First-principles data

elementary step *Al(CH₃)₃F + *MoO₂F → *Al(CH₃)₂F + *MoO₂(CH₃)F on the Mo(110) surface | harmonic transition-state theory on optB88-vdW//rev-vdW-DF2 (remark: the same calculation in rev-vdW-DF2 missed its lab check on barriers; a pose with a barely broken bond is lower; close to its periodic image, so may depend on the cell's size; only an estimate, as no saddle converged) | log10 of the backward rate constant in s⁻¹ (300 °C, per site at unit coverages) 6.2
the reaction Mo((CH3)3CNH2)(NH)* → Mo(NH)* + (CH3)3CNH2* on Mo/N-terminated β-Mo2N(001) | harmonic transition-state theory on rev-vdW-DF2 (remark: this method missed its lab check on barriers; the program warned about an electronic state; no saddle, and the path may rise further) | log10 of the backward rate constant in s⁻¹ (300 °C, per site at unit coverages) 10.0
conversion of TiF₂* + H* to TiF* + HF* on the Si termination of C49-TiSi₂(021) (cell axes a < c < b) | harmonic transition-state theory on rev-vdW-DF2 (remark: this method missed its lab check on barriers; the saddle is only one stage's, and another may be higher; DFT didn't follow the whole path) | log10 of the backward rate constant in s⁻¹ (300 °C, per site at unit coverages) 10.5
decomposition of adsorbed CH₂NH₂ to adsorbed CH₂NH and adsorbed H on the silicon-terminated (101̄1) face of hexagonal MoSi₂ | harmonic transition-state theory on RPBE//rev-vdW-DF2 | log10 of the backward rate constant in s⁻¹ (300 °C, per site at unit coverages) 2.3
*SiHF₂ → *SiHF + *F on NbSi₂(101̄2) (Si-terminated) | harmonic transition-state theory on RPBE//rev-vdW-DF2 (remark: the surface itself rearranges) | log10 of the backward rate constant in s⁻¹ (300 °C, per site at unit coverages) 8.9
reaction Al(dmap)Cl* → Al(dmap)* + Cl* on Al/Ni-terminated NiAl(110), dmap: 1-dimethylamino-2-propoxide | harmonic transition-state theory on r²SCAN+rVV10//rev-vdW-DF2 (remark: the same calculation in rev-vdW-DF2 missed its lab check on barriers; a lower minimum than the products' lies just after the saddle) | log10 of the backward rate constant in s⁻¹ (300 °C, per site at unit coverages) 12.7
the reaction Hacac* → acac* + H* on Co(0001), Hacac: acetylacetone (enol), acac: acetylacetonate | harmonic transition-state theory on RPBE//rev-vdW-DF2 | log10 of the backward rate constant in s⁻¹ (300 °C, per site at unit coverages) 2.6 | log10 of the reaction probability per collision from the gas (300 °C) -18.1
the reaction H2O* + O* → 2 OH* on Ru(0001) precovered with 11.8 O per nm², 1.02 nm² cell | harmonic transition-state theory on r²SCAN+rVV10//rev-vdW-DF2 (remark: the same calculation in rev-vdW-DF2 missed its lab check on clean surfaces' barriers) | log10 of the backward rate constant in s⁻¹ (300 °C, per site at unit coverages) 9.7
conversion of adsorbed Co(CH₃)Cl and adsorbed hydrogen into adsorbed CoCl and adsorbed CH₄ on Al/Co-terminated CoAl(110) | harmonic transition-state theory on r²SCAN+rVV10//rev-vdW-DF2 (remark: the same calculation in rev-vdW-DF2 missed its lab check on barriers; the energy of spin polarization is rev-vdW-DF2's; the program warned about an electronic state; the saddle is only one stage's, and another may be higher; DFT didn't follow the whole path; the slab's lower magnetic state isn't used) | log10 of the backward rate constant in s⁻¹ (300 °C, per site at unit coverages) 6.9
the reaction Rh(CH3)F5* → RhF5* + CH3* on Rh(111) | harmonic transition-state theory on r²SCAN+rVV10//rev-vdW-DF2 (remark: the same calculation in rev-vdW-DF2 missed its lab check on barriers; may be too high, as its change with spin is borrowed; a much lower path may exist; the slab's lower magnetic state isn't used) | log10 of the backward rate constant in s⁻¹ (300 °C, per site at unit coverages) -6.0
the reaction Si2* → 2 Si* on Ni/Si-terminated NiSi(111) | harmonic transition-state theory on r²SCAN+rVV10//rev-vdW-DF2 (remark: the same calculation in rev-vdW-DF2 missed its lab check on barriers; the barrier may be far too high, as the path may not begin at the reactant's lowest pose) | log10 of the backward rate constant in s⁻¹ (300 °C, per site at unit coverages) 0.1
Langmuir–Hinshelwood step Ti(C₂H₅)Br₃* + H* → TiBr₃* + C₂H₆* on the Al-terminated (110) face of γ-TiAl | harmonic transition-state theory on RPBE//rev-vdW-DF2 (remark: may include the slab's own magnetism; a much lower path may exist) | log10 of the backward rate constant in s⁻¹ (300 °C, per site at unit coverages) -2.5
CH₃NH₂* dissociation into CH₃* and NH₂* on the Co/Si-terminated CoSi(100) surface | harmonic transition-state theory on r²SCAN+rVV10//rev-vdW-DF2 (remark: the same calculation in rev-vdW-DF2 missed its lab check on barriers; the energy of spin polarization is rev-vdW-DF2's; only an estimate, as no saddle converged; the slab's lower magnetic state isn't used) | log10 of the backward rate constant in s⁻¹ (300 °C, per site at unit coverages) -6.8
bond scission of adsorbed SiH₂ that gives SiH* and H* on nickel (111) | harmonic transition-state theory on RPBE//rev-vdW-DF2 | log10 of the backward rate constant in s⁻¹ (300 °C, per site at unit coverages) 10.7
the reaction acac* + NH3* → Hacac* + NH2* on Cu(111), Hacac: acetylacetone (enol), acac: acetylacetonate | harmonic transition-state theory on r²SCAN+rVV10//rev-vdW-DF2 (remark: the same calculation in rev-vdW-DF2 missed its lab check on barriers) | log10 of the backward rate constant in s⁻¹ (300 °C, per site at unit coverages) 10.3
the reaction SiI3N(C(CH3)(NCH3))(CH3)* → SiI2N(C(CH3)(NCH3))(CH3)* + I* on Si-terminated IrSi(011) (axes b < a < c) | harmonic transition-state theory on optB88-vdW//rev-vdW-DF2 (remark: the same calculation in rev-vdW-DF2 missed its lab check on barriers) | log10 of the backward rate constant in s⁻¹ (300 °C, per site at unit coverages) -8.6 | log10 of the reaction probability per collision from the gas (300 °C) 0.0